## NbNi3P2 (Pm, No. 6)
r2SCAN meta-GGA results
average net Bader charge per Nb atom: 1.33 e
average net Bader charge per Ni atom: 0.10 e
average net Bader charge per P atom: -0.81 e

## AuScTe2 (P-421m, No. 113)
r2SCAN+rVV10 results
compression modulus: 58 GPa

## NiPd5Cu4 (P4/mmm, No. 123)
r2SCAN + SOC results
magnetic anisotropy energy density: 0.18 MJ/m³
MAE: 0.15 meV per magnetic atom

## Cs3NaMg2Pb2 (Pm)
r2SCAN meta-GGA results
electron effective mass along [010]: 0.16 m₀
effective mass of electrons along the crystallographic a axis: 0.21 m₀
out-of-plane (⊥ ab) electron effective mass m*: 0.33 m₀